Calculated properties

| crystal | space group | method | average Te-site bond length (first coordination sphere) [angstrom] |
|---|---|---|---|
| monoclinic SnTeClI | Cm | PBE+D3(BJ) | 2.894 |
| As2Te3 | C2/m | PBE+D3(BJ) | 2.885 |